Calculated properties

[RPBE at r²SCAN's lattice] 4H-SiC [P6_3mc], O(i)-B(Si) associate, polytype: 4H, charge: 0, symmetry: C1 (almost Cs): bond length O-B (at the defect) = 1.391 Å